Computed values

a (001)-oriented tetragonal PrCoGe surface [No. 129] was studied in RPBE (remark: on (001), next to Pr), where its activation barrier E_a for CO2(ads) dissociation calculated with the RPBE functional equals 0.97 eV and its RPBE dissociative adsorption energy of CO2 (adjacent fragments) equals -0.47 eV.

a (100)-oriented A15 Zr3Sn surface was studied in RPBE (remark: on (100), next to Zr), where its activation barrier E_a for CO2(ads) dissociation calculated with the RPBE functional equals 0.57 eV, its RPBE dissociative adsorption energy of CO2 (adjacent fragments) equals -3.47 eV and its RPBE transition-state energy for CO2 dissociation equals -1.66 eV.

The (100) surface of RbZn11 [I41/amd] was studied in RPBE (remark: on (100), C next to Zn, O to Rb and Zn), where its activation barrier E_a for CO2(ads) dissociation calculated with the RPBE functional equals 1.16 eV, its activation barrier E_a for dissociating gaseous CO2 on the surface, calculated with the RPBE functional equals 0.912 eV, its RPBE dissociative adsorption energy of CO2 (adjacent fragments) equals 0.63 eV and its RPBE transition-state energy for CO2 dissociation equals 0.91 eV.

a (100)-oriented monoclinic FeCo6Zn3 surface [No. 11] was studied in RPBE (remark: on (100), C next to Co, O to Co and Zn), where its activation barrier E_a for CO2(ads) dissociation calculated with the RPBE functional equals 1.13 eV, its activation barrier E_a for dissociating gaseous CO2 on the surface, calculated with the RPBE functional equals 0.349 eV, its RPBE dissociative adsorption energy of CO2 (adjacent fragments) equals -0.97 eV and its RPBE transition-state energy for CO2 dissociation equals 0.35 eV.